Calculated properties

Calculations on SnAuSc (Pnma, orthorhombic) with HSE06 yield a calculated band gap of 0.00 eV.
Calculations on V7Ru (Im-3m) with HISS yield a calculated band gap of 0.00 eV.